DFT (PBEsol) run on zirconium indium nitride (Zr2InN) (Cmcm) finished: cell volume per atom = 16.8 Å³/atom
MACE-MPA-0 (machine-learned potential) run on PtCu4Ga intermetallic (P-3m1) finished: cell volume per atom = 13.1 Å³/atom